Simulation summary

Formula & Symmetry & Case & measured & Theory & Remark & Static dielectric constant \\
\hline
monoclinic CdN$_6$ & C2, #5 & +2.4% uniaxial strain along [100] & - & GGA-PBEsol & - & 8 \\
rhombohedral Ga$_2$Sc$_2$AlN$_5$ & R3m, #160 & at 6 GPa & - & GGA-PBEsol & - & 41 \\
AsPO4 & Cmcm & - & - & GGA-PBEsol & - & 37 \\
tetragonal Cs$_2$KZrOH$_5$ & I4mm, #107 & -0.5% uniaxial strain along [100] & - & r²SCAN & - & 10 \\
Ag3TaS3Te & R3m & - & - & GGA-PBEsol & - & 6 \\
tetragonal Cs$_2$SeF$_2$Cl$_4$ & I4/mmm, #139 & +0.75% uniaxial strain along [110] & - & r²SCAN & - & 7 \\
tetragonal Sr$_3$AlO$_4$F & I4/mcm, #140 & - & - & GGA-PBEsol & - & 20 \\
orthorhombic Ge$_2$N$_2$O & Cmc2$_1$, #36 & +1% uniaxial strain along [010] & - & r²SCAN & - & 7 \\
MgGeN2 & R-3m & - & - & GGA-PBEsol & - & 22 \\
scheelite yttrium orthoniobate & - & +2.4% biaxial strain in the (001) plane, other dimensions held & - & GGA-PBEsol & - & 20 \\
scheelite-type SrMoO4 & I41/a & - & static permittivity = 9.49 (ceramic, microwave frequency) & GGA-PBEsol & - & 10 \\
monoclinic Ba$_2$Y$_2$Ag$_2$S$_2$TeSe$_3$ & Cm, #8 & - & - & r²SCAN & - & 16 \\
hexagonal tungsten dinitride & P$\bar{6}$m2, #187 & - & - & r²SCAN & - & 13 \\
KRbBr2F2 & I4mm & - & - & r²SCAN & - & 8 \\
R-diniobium pentoxide & C2/m, #12 & - & Nb2O5 (amorphous): static permittivity = 40 & r²SCAN & - & 22 \\
trigonal Si$_3$P$_4$ & P31c, #159 & - & - & GGA-PBEsol & doubtful & 18 \\
Al2Se2Te & I41md & -3% uniaxial strain along [100] & - & GGA-PBEsol & - & 9 \\
BaAlGaB2O7 & R3 & +2.4% uniaxial strain along [11-20], other dimensions held & - & GGA-PBEsol & - & 7 \\
BaSr3Mg2P4 & Cm & - & - & GGA-PBEsol & - & 16 \\
monoclinic diyttrium dioxide sulfide & C2/c, #15 & - & Y2O2S (P-3m1): static permittivity = 18 (approximate value) & r²SCAN & - & 23 \\
monoclinic K$_5$AuBr$_4$ & C2/m, #12 & on the lattice of K5AuCl4 & - & r²SCAN & - & 4 \\
trigonal HfTiSnO$_6$ & P312, #149 & at 4.5 GPa & - & GGA-PBEsol & - & 31 \\
tetragonal CsCaBrCl$_2$ & P4/mbm, #127 & - & - & r²SCAN & - & 8 \\
orthorhombic CsLuInF$_7$ & Amm2, #38 & - & - & GGA-PBEsol & - & 8 \\
zinc-blende ZnSe & F-43m & +1.5% uniaxial strain along [001] & unstrained ZnSe (F-43m): static permittivity = 8.7 & SOGGA & doubtful & 10 \\
monoclinic Ca$_3$La$_3$As$_2$PS$_3$ & Cm, #8 & - & - & GGA-PBEsol & doubtful & 23 \\
rhombohedral CdGa$_4$P$_4$Se & R3m, #160 & - & - & r²SCAN & - & 12 \\
AsNO & P32 & - & - & r²SCAN & - & 9 \\
monoclinic CsAlSe$_2$ & C2/c, #15 & - & - & GGA-PBEsol & - & 8 \\
orthorhombic SrN$_6$ & Fddd, #70 & - & static permittivity = 8.3 & GGA-PBEsol & - & 7 \\
orthorhombic MgCd$_2$SeTe$_2$ & Imm2, #44 & - & - & GGA-PBEsol & doubtful & 10 \\
Cu4ZrS4 & I-42m & +1.6% biaxial strain in the (110) plane & - & GGA-PBEsol & - & 10 \\